Simulation summary

compound & case & theory & remark & Ge-F distance at the transition state (a bond that the reaction forms) [Å] & Si-H distance at the transition state (a bond that the reaction forms) [Å] & F-H distance at the transition state (a bond that the reaction breaks) [Å] & Ge-Si distance at the transition state (a bond that the reaction breaks) [Å] & lower bound on the transition state's imaginary frequency [cm-1] \\
\hline
(100) surface of Si$_{0.5}$Ge$_{0.5}$ in the 2×1 reconstruction with one H at each end of every dimer & etch step (*Si)GeF3 + HF(g) → *SiH + GeF4(g) (HF breaking the last Ge-Si back bond; once the site has reacted with 2 HF), Ge site with initial Ge-F bond lengths of 1.73, 1.75 and 1.75 Å and Ge-Si of 2.39 Å, cleavage of the 2.39 Å bond, 1.22 nm² surface cell & r2SCAN+rVV10 & one random arrangement of the alloy & 2.00 & 1.76 & 1.32 & 2.68 & 1066 \\